Computed values

With r2SCAN meta-GGA, we obtain for a Zn atom (neighbours O at 1.87, 1.90, 1.96 and 2.32 Å; nearest metal Ga at 3.08 Å; 3.24 Å from the defect) at an O vacancy holding one H (charge 0; as H on metal; the missing O was bonded to 1 In, 1 Ga and 1 Zn; nearest metals Ga at 1.8 Å, Zn at 2.1 Å, In at 2.5 Å, Zn at 2.7 Å and Zn at 3.2 Å) in InGaZnO4 in the amorphous phase (remark: a learned potential made the glass; it may ionize in a larger cell; this form is never the stable one in HSE06) a s-projected atomic spin population (PAW sphere) of 0.006 electrons, a p component of the local spin magnetization in the PAW sphere of 0.005 electrons and a d contribution to the atomic spin moment inside the PAW sphere of 0.002 electrons.